Computed values

| Crystal | Space group | Functional | Remark | Formation energy [eV per atom] | measured |
|---|---|---|---|---|---|
| In2Te3 | R-3c | hybrid DFT (HSE06) | doubtful: it includes the strain energy of another functional's geometry | -0.31 | In2Te3 (F-43m): formation enthalpy -191.6 kJ/mol (298.15 K) |
| C2SiTa3 | No. 194 | vdW-DF2 | - | -0.42 | - |
| InN4Sc2Y | No. 65 | DFT (r2SCAN) | - | -1.54 | - |
| InNaTe2 | No. 122 | optB88-vdW | - | -0.60 | - |
| O2Pb3Y6 | No. 139 | DFT-PBEsol | - | -1.51 | - |
| Cu2RhTi | No. 139 | DFT (r2SCAN) | - | -0.42 | - |
| LiPSSe | No. 6 | WC | doubtful: it includes the strain energy of another functional's geometry | -0.62 | - |
| Cd2Mg2NaP3 | No. 166 | DFT (r2SCAN) | - | -0.54 | - |